DFT results

A 2D form of O3Sn2Zn (space group Pmn2_1) (1L) was studied in r2SCAN+D3(BJ), where its electron band mass equals 0.57 m0.
Within LDA, Hf2ZnN (space group R-3m) is found to have a computed E_gap of 0.00 eV.
MgPb7S8 (space group C2/m) was studied in PET-OMAD-S (machine-learned potential), where its compression modulus equals 52 GPa.
CoSn4(001) (space group I4_1/acd) (11.5 Å thick) was studied in LDA (remark: doubtful), where its DOS near EF (about ±0.2 eV) equals 0.638 states/eV per atom.
Within r2SCAN, Ge3HfPd3Sc2(010) (space group Amm2) (5.8 Å thick) is found to have a DOS near EF (about ±0.2 eV) of 0.583 states/eV per atom.
Sn2YZn2 (space group Cmcm) was studied in optPBE-vdW (remark: doubtful: it includes the strain energy of another functional's geometry), where its formation enthalpy equals -0.34 eV per atom.
A neutral As vacancy in half-Heusler AsIrZr (48-atom supercell, elemental reference states) was studied in PET-OMAD-S (machine-learned potential), where its E_f equals 4.24 eV.
Within HSE06, a neutral Mn-on-Ta antisite defect in MnTa3 (space group Pm-3n) (supercell of 32 atoms) is found to have a DOS near EF (about ±0.4 eV) of 0.710 states/eV per atom.
Bi substituting for Fe (4-fold site) in Fe3O4 (space group I41/amd) (1 in 12) was studied in mBEEF, where its DOS near EF (about ±0.4 eV) equals 0.481 states/eV per atom, its spin polarization ratio near the Fermi energy equals -99.55 %, its cell spin magnetic moment equals 51 μB and its maximum site-projected spin moment equals 4.059 μB.
NiPtZn3(001) (space group C2/c) (6.4 Å thick) was studied in r2SCAN, where its surface formation energy equals 1.34 J m-2.
Within PBEsol, GdO2Rb(11-20) (space group R-3m) (5.3 Å thick) is found to have an ionization potential (IP) of 2.84 eV.
Within rev-vdW-DF2, Ta5S8 (space group C2/m) is found to have an average volume per atom of 17.9 Å³ per atom.
CaF2Sr (space group R-3m) was studied in HSE06 (remark: doubtful: it includes the strain energy of another functional's geometry), where its formation enthalpy equals -2.97 eV per atom.
Pb at a substitutional site in aluminum (space group I4/mmm) (1 out of 36) was studied in SCAN (remark: doubtful: it includes the strain energy of another functional's geometry), where its ΔE_sub equals 1.27 eV.
A neutral Na vacancy in CaCoH6Na (space group F-43m) (supercell of 36 atoms) was studied in SCAN0, where its computed E_gap (HOMO-LUMO) equals 3.706 eV, its cell spin magnetic moment equals 1 μB and its maximum site-projected spin moment equals 0.285 μB.
CCrMoN(11-20) (space group P-3m1) (4.1 Å thick) was studied in r2SCAN, where its DOS near EF (about ±0.2 eV) equals 0.720 states/eV per atom.